First-principles data

| compound | symmetry | case | method | remark | result |
|---|---|---|---|---|---|
| germanium | Fd-3m, No. 227 | substitutional Ag on the Ge site at the 90° Shockley partial dislocation, Burgers vector 1/6⟨112⟩, line along ⟨110⟩, glide plane (111), core structure: glide set, with the single-period reconstruction, one defect per 16.1 Å of line | HSE06 on r2SCAN geometries | not checked against measurements; an electronic state is unsure | charge transition level ε(-2/-3) in the bulk, relative to the VBM 0.71 eV |
| indium(III) phosphide | F-43m, No. 216 | Te substituting for P at the P core of a 30° Shockley partial, Burgers vector 1/6⟨112⟩, line along ⟨110⟩, glide plane (111), core structure: glide set, with its core atoms paired along the line, one defect per 16.7 Å of line | HSE06 on r2SCAN geometries | not checked against measurements; includes the potential of a charged line, which depends on the cell | charge transition level ε(+1/-1) at the dislocation core, relative to the bulk VBM 0.87 eV |
| Si | Fd-3m | interstitial W at the Frank partial of vacancy type, Burgers vector 1/3⟨111⟩, line along ⟨110⟩, fault plane (111), core structure: 5/7 ring, with every atom fourfold, one defect per 15.4 Å of line | DFT (r2SCAN) | not checked against measurements | charge transition level ε(+1/0) in the bulk, relative to the VBM 0.12 eV |
| zinc(II) sulfide | F-43m, No. 216 | N substituting for S at the S core of a 30° Shockley partial, Burgers vector 1/6⟨112⟩, line along ⟨110⟩, glide plane (111), core structure: glide set, unreconstructed, one defect per 15.2 Å of line | DFT (r2SCAN) | not checked against measurements | charge transition level ε(0/-1) in the bulk, relative to the VBM 0.12 eV |